Computed values

Q: What does r2SCAN+rVV10 give for a single-layer SnS sheet with the SnS-type lattice (at +1% biaxial strain, uniform polarization reversal at fixed lattice, at the transition state) (remark: not checked against measurements)?
A: The min. Sn-S bond length (Sn CN 5) is 2.54 angstrom and the max d(Sn-S) for CN(Sn) = 5 is 3.28 angstrom.